Calculated properties

Q: What does HISS give for an interstitially incorporated N<sub>2</sub> molecule in underdense amorphous InGaZnO<sub>4</sub> (density 4.75 g cm⁻³) (Fermi energy at the conduction band edge, relative to gaseous N<sub>2</sub>) (remark: a learned potential made the glass; not checked against measurements; without dispersion)?
A: The standard deviation over sites beside voids of the formation energy (charge 0) is 0.04 eV.

Q: What does r²SCAN+rVV10 give for free-standing wz-AlN(0001) (bulk space group P6_3mc, thickness of 4 cation layers) (OH⁻/H⁺ adsorbed on the positive/negative polar surface, 3 of each per 2×2 supercell of area 33 Å²) (remark: not checked against measurements)?
A: The surface stress along the cell's 6.20 Å edge (positive if tensile) is 3.17 N/m, the surface stress perpendicular to the cell's 6.20 Å edge (positive if tensile) is 2.53 N/m and the magnitude of the shear surface stress along the cell's 6.20 Å edge is 0.56 N/m.

Task: estimate the r²SCAN on r²SCAN+rVV10 geometries result for a C atom (in C3H9Si; bonded to 3 H and Si; one of 3 alike) of reacted SiMe3Cl (split into C3H9Si (on O) and Cl (on Ti)) on bare anatase TiO2(101) (coverage 0.86 per nm²) (remark: other products may be lower).
Answer: Bader charge of C (ground state) -0.80 e, Bader charge of C (with the core hole, counting its charge) -1.42 e, adsorbate's gain of Bader electrons with the core hole (which overstates the charge transfer) 0.12 and range of the initial-state C 1s shifts over the like atoms (highest less lowest) 0.16 eV

Q: What does HSE06 on r²SCAN+rVV10 geometries give for a free-standing (010) slab of antipolar orthorhombic (Pbca) Hf<sub>0.5</sub>Zr<sub>0.5</sub>O<sub>2</sub> with 4 cation layers (clean slab, Hf and Zr on alternating planes, indexed to a 10.0 × 5.2 × 5.1 Å bulk cell) (remark: not checked against measurements; the k-mesh can miss a band edge)?
A: The ionisation energy (mean of both faces) is 8.92 eV, the electron affinity (mean of both faces) is 4.13 eV and the computed band gap (counting any surface states) is 4.79 eV.

Q: What does PBE0-D3(BJ) give for the gas-phase reaction Al(vinyl)3 → AlH(vinyl)2 + C2H2 (remark: not checked against measurements)?
A: The reaction enthalpy at 298 K is 201.1 kJ/mol and the reaction entropy at 298 K and 1 bar is 143 J/(mol K).

Q: What does HSE06 on r²SCAN geometries (VASP) give for germanium on a phosphorus site at a coherent twin boundary (CTB) on (111) in GaP (F-43m) (rotational twin, charge state -1) (remark: not checked against measurements; uncertain by about 0.005 eV from the potential step across the fault)?
A: The segregation energy (on the site nearest the fault plane, negative if bound, from the side of the polar fault on which the guest's energy is lower) is 0.001 eV and the segregation energy (on the lowest site near the fault, negative if bound, from the side of the polar fault on which the guest's energy is lower) is 0.000 eV.

Task: estimate the r²SCAN on HSE06 geometries result for arsenic incorporated on the oxygen sublattice (As<sub>O</sub>) in monoclinic HfO<sub>2</sub> (P2<sub>1</sub>/c) (charge 0, spin 1/2, on the O site with 3 Hf at a mean 2.08 Å, about C1 symmetry, nucleus: O with 3 Hf at 2.06 to 2.14 Å, 3.14 Å from the atom with the most spin) (remark: this charge is never the stable one).
Answer: quadrupole coupling eQVzz/h of ¹⁷O -0.70 MHz and net spin on the atom (in its Voronoi cell) 0.032 electrons

Task: estimate the PBE0-D3(BJ)//ωB97X-D3(BJ) result for gaseous SiH2(PH3) (name: dihydrido(phosphine)silicon) (remark: not checked against measurements).
Answer: vertical ionization energy 7.97 eV, adiabatic ionization energy 7.34 eV, adiabatic electron affinity 0.21 eV and anion vertical detachment energy 0.97 eV

Task: estimate the rev-vdW-DF2 result for CH<sub>3</sub>CO* → CH<sub>3</sub>C* + O* on Ru(0001).
Answer: C-O distance in the transition state (breaking bond) 1.84 Å, magnitude of the transition state's imaginary frequency (rigid slab) 519 cm-1, net Bader charge on the adsorbate in the transition state -0.86 e and zero-point correction to the forward barrier -0.06 eV

Q: What does LAK on r²SCAN geometries give for a Zn atom (bonded to 4 O; 3.98 Å from the defect) (the lower in coupling of 2 such) at interstitial H (charge +1; as a hydroxyl; nearest metals Zn at 2.3 Å, In at 2.6 Å, In at 2.8 Å, In at 2.9 Å and Zn at 3.2 Å) in In-Zn-O in the amorphous phase (In:Zn at. ratio 1:2) (remark: such values missed their lab check; a learned potential made the glass; the sign means little, as η is near 1)?
A: The quadrupole coupling C_Q of ⁶⁷Zn is 22.1 MHz.

Q: What does r²SCAN+rVV10//rev-vdW-DF2 give for BH<sub>2</sub>N(CH<sub>3</sub>)<sub>2</sub>* → BHN(CH<sub>3</sub>)<sub>2</sub>* + H* on Mo(110) (remark: the same calculation in rev-vdW-DF2 missed its lab check)?
A: The activation barrier from the adsorbed reactant is 0.50 eV and the energy of the transition state relative to the gas-phase reactant is -2.28 eV.

Q: What does one-shot HSE06 on r²SCAN+rVV10 orbitals and geometries give for free-standing Al<sub>2</sub>O<sub>3</sub>(001) (θ parent phase, C2/m, thickness of 6 cation layers) (indexed on a 11.8 × 2.9 × 5.6 Å cell, 2×1 cell, with 1 × (O replaced by 2 Cl) on each face per 34 Å² cell) (remark: this method missed its lab check; the k-mesh can miss a band edge)?
A: The ionisation energy (from the bulk band edge, mean of both faces) is 9.43 eV.

Task: estimate the LAK on r²SCAN geometries result for InGaZnO4 (R3m) with Zr on 25% of the Zn sites (3.1×10²¹ cm⁻³) (crystal with Ga and Zn in separate layers, periodic array of neutral dopants, at the undoped r2SCAN lattice, no spin-orbit coupling) (remark: not checked against measurements).
Answer: number of free electrons per dopant 2

Task: estimate the LAK ΔSCF on r²SCAN geometries result for a Zn atom (with a share of the trapped electrons; neighbours O at 1.92, 2.03 and 2.11 Å; nearest metal In at 2.56 Å; 1.76 Å from the defect) at an O vacancy holding one H (charge -1; as H on metal; the missing O was bonded to 2 In and 2 Zn; nearest metals Zn at 1.8 Å, In at 2.0 Å, Zn at 2.3 Å, In at 2.7 Å and In at 3.7 Å) in amorphous In-Ga-Zn-O (In:Ga:Zn = 5:1:6) (remark: not checked against measurements; a learned potential made the glass; it may ionize in a larger cell; metals trap two of the electrons, and in HSE06 such forms are almost never as stable as charge +1; without the cell's charged background, about 0.2 eV higher per unit of positive charge).
Answer: core-level Zn 2p binding-energy shift (relative to its element's mean in the defect-free film) -0.25 eV

Q: What does HSE06 + transition-state theory with a kT/h prefactor give for an O vacancy near the interface of monoclinic HfO2(001) on amorphous SiO2 (2.5 Å into the monoclinic HfO2 from interface 1, total charge +1, reaction: H in the O vacancy → the vacancy + H on a nearby anion) (remark: one path at one site in one model; not checked against measurements)?
A: The log10 of the zero-point-corrected forward rate per second (at 125 °C) is -25.6, the log10 of the zero-point-corrected forward rate per second (at 400 °C) is -9.6, the log10 of the zero-point-corrected reverse rate per second (at 125 °C) is 3.4 and the log10 of the zero-point-corrected reverse rate per second (at 400 °C) is 7.5.

Q: What does optB88-vdW//r²SCAN+rVV10 give for the reaction Hf(NMe2)4 → C8H23HfN4* + H* (by C-H scission; Hf(NMe2)4 = tetrakis(dimethylamido)hafnium) at a full inhibitor layer of HCOOH (bound by HCOOH → CHO2* + ½ H2; 7.4 per nm²), less one molecule per cell, on bare W(110) (1.48 nm² cell) (remark: not checked against measurements)?
A: The transition-state energy (relative to the separated reactants) is 0.08 eV, the activation barrier (from the adsorbed state) is 1.14 eV, the shift of the transition-state energy by the inhibitor (inhibited less uninhibited surface, each at its best site) is 3.01 eV and the reaction energy (from the separated reactants to the adsorbed products) is -0.17 eV.

Q: What does DFT-HSE06 give for B20 PtAl (P213) (r2SCAN structure)?
A: The product ρλ of resistivity and mean free path (constant mean free path) is 39.0 ×10⁻¹⁶ Ω m².

Task: estimate the transition-state theory on r²SCAN+rVV10 result for the reaction O-H* + MoF6 → O-MoF5* + HF on amorphous Ta2O5 with 4.7 OH per nm² (1.27 nm² cell, gas at 10 Pa) (remark: not checked against measurements; one patch of a glass that a learned potential made; other bonds change too; the slab has a lower form).
Answer: Arrhenius activation energy of desorption of the gaseous product (250 °C) 0.49 eV, log10 of the prefactor of desorption of the gaseous product in s⁻¹ (250 °C) 15.6 and log10 of the rate constant of desorption of the gaseous product in s⁻¹ (250 °C) 10.9

Task: estimate the PBE0-D3(BJ)//ωB97X-D3(BJ) result for the gas-phase dissociation SiH2(SiMe3) → SiH(SiMe3) + H (remark: not checked against measurements).
Answer: bond dissociation energy at 0 K 3.21 eV

Task: estimate the RPBE result for Rh_6 cluster on the clean W-terminated WC(0001) surface (lowest-energy structure found, unreacted with the surface) (remark: the same calculation in r2SCAN+rVV10 missed its lab check; a larger cell may hold a lower, longer shape).
Answer: binding energy per atom against isolated adatoms (positive if bound) 0.18 eV, energy to detach one atom as an isolated adatom 0.19 eV, energy per atom relative to the bulk metal -0.53 eV, binding energy per atom against free atoms (positive if bound) 5.52 eV, energy to split into adsorbed clusters of 4 and 2 atoms 0.39 eV and energy to split into adsorbed clusters of 3 and 3 atoms 0.23 eV

Q: What does ωB97X-D3(BJ) give for the transition state of the gas-phase reaction HF + Si(NH2)3 → H + SiF(NH2)3 (doublet path; second reactant: a molecular model of a K centre, which is a threefold Si with an unpaired electron; surface modeled: silicon nitride)?
A: The H-F distance (breaking bond) is 1.28 Å, the H-F Mayer bond order (breaking bond) is 0.38, the Si-F distance (forming bond) is 2.18 Å and the Si-F Mayer bond order (forming bond) is 0.34.

Task: estimate the PBE0-D3(BJ) result for the gas-phase reaction Rh(acac)(C4H6) → Rh(acac) + butadiene (C4H6: butadiene, acac: acetylacetonato).
Answer: shortest Rh-C distance to the leaving ligand in the reactant 2.066 Å, longest Rh-C distance to the leaving ligand in the reactant 2.110 Å, total Wiberg-Mayer bond order to the leaving ligand 2.04, Bader charge on the leaving ligand in the reactant -0.09 e and electronic dissociation energy to unrelaxed fragments 467 kJ/mol

Task: estimate the rev-vdW-DF2//r²SCAN+rVV10 result for the reaction 1/2 H2(g) → H(surface) on initially bare Al(111), after adsorbing 7.3 H per nm² (0.83 nm² cell) (remark: r2SCAN+rVV10 missed its lab check; a rebuilt layer, which a real surface needn't reach).
Answer: mean reaction energy (from zero up to this coverage) 0.08 eV and mean reaction energy (from 4.8 per nm² up to this coverage) -0.05 eV

Task: estimate the r²SCAN ΔSCF on r²SCAN+rVV10 geometries result for a surface O atom (bonded to H and 2 Zn; accepting an H bond from O; 0.2 Å above the adsorbate-free surface's top heavy atom) beside the adsorbed product of the step O-H* + GaMe3 → O-GaMe2* + CH4 on hydroxylated wurtzite ZnO(0001) (5.6 bridging OH/nm²) (adsorbate coverage of 0.92 per nm²) (remark: its lab check passed, but had no case like this; the slab has an unscreened polarization field; the slab's own field lowers the top's lines by roughly 0.2 eV against the substrate's; the product may have lower forms).
Answer: core-level O 1s binding energy (from the vacuum level of the adsorbate-free surface, calibrated to one measured line) 534.46 eV, core-level O 1s binding-energy shift (relative to the substrate's own line) 1.18 eV and initial-state part of the O 1s shift (relative to the substrate's own line) 0.14 eV

Q: What does rev-vdW-DF2 with HSE06 band edges give for hydrogen incorporated on the phosphorus sublattice (H<sub>P</sub>) in ordered InAs<sub>0.25</sub>P<sub>0.75</sub> (P-43m) (ordered compound, μ<sub>i</sub> set to the pure elements) (remark: not checked against measurements)?
A: The formation energy with Fermi level in mid gap is 1.92 eV and the most stable charge with Fermi level in mid gap is 0.00 e.

Q: What does rev-vdW-DF2 give for the CFCO adsorbate on Rh(211) (remark: this method missed its lab check)?
A: The formation energy (against H2O(g), CH4(g), HF(g) and H2(g)) is 2.70 eV.

Task: estimate the DFT-HSE06 result for a regular Si-Si bond with added O near the interface of nitrided SiO2 on Si(001) (z = 1.2 Å into Si, with z = 0 at interface 1) (remark: one site in one model; shallow levels aren't counted).
Answer: stable charge across the gap of Si 0.00 e

Task: estimate the B2GP-PLYP-D3(BJ)//ωB97X-D3(BJ) result for the gas-phase dissociative electron attachment e⁻ + CuCl(NH2) → CuCl⁻ + NH2 (remark: not checked against measurements; the double hybrid and the other functionals disagree).
Answer: thermochemical threshold energy at 0 K 0.17 eV

Task: estimate the DFT-r2SCAN result for Zr-doped zinc-blende AlN (6.25% of cation sites) with 2.08% compensating cation vacancies (zero external stress, random alloy modelled by one Al<sub>44</sub>Zr<sub>3</sub>N<sub>48</sub> SQS) (remark: not checked against measurements).
Answer: energy relative to the wurtzite phase 61.7 meV per formula unit

Q: What does LAK on r²SCAN geometries give for SiGe (space group F-43m) doped with Sn to 1.5×10²¹ cm⁻³ (6.25% substitution of Si) (ordered alloy supercell, periodic charge-neutral doping, pristine r2SCAN lattice constants, SOC not included) (remark: the same calculation in HSE06 missed its lab check)?
A: The computed change in the band gap on doping (between the host-like band edges) is -0.070 eV.

Task: estimate the HSE06 on r²SCAN+rVV10 geometries result for polar orthorhombic (Pca21) ZrO2 with Sr on 3.12% of the cation sites and compensating vacancies on 1.56% of the O sites ((111) film at +1% biaxial strain, one quasi-random Zr31SrO63 cell, uniform polarization reversal with oxygen crossing the cation planes, through Pbcm).
Answer: computed band gap (at the transition state) 4.88 eV

Q: What does DFT-PBEsol give for the type A step (close-packed edge, {100}-type riser) between (111) terraces of NiSi<sub>2</sub> (fluorite structure, unreconstructed, Si-Ni-Si trilayer-terminated terraces, stoichiometric single-layer step, vicinal (335) surface, terrace width 12.1 Å, most stable edge termination in PBEsol at mid-range chemical potentials, lowest-coordinated atom 5-fold Si, for the 5-fold coordinated Ni atom (cutoff 2.80 Å))?
A: The outward displacement from the bulk site (normal to the vicinal surface) is -0.18 Å, the mean change in its bond lengths from the bulk is -3.1 % and the centre of its occupied d states (relative to the Fermi level) is -2.53 eV.